First-principles data

[PBEsol on HSE06 geometries] ZnO, copper substitutional on zinc adjacent to a sulfur substitutional on oxygen, charge +1, spin 1, about Cs symmetry, nucleus: Zn with 4 O at 1.94 to 2.03 Å, 3.03 Å from the atom with the most spin (remark: another electronic state than HSE06's): ⁶⁷Zn quadrupolar coupling constant C_Q = 13.3 MHz, integrated spin magnetization in the atom's Voronoi volume = 0.009 electrons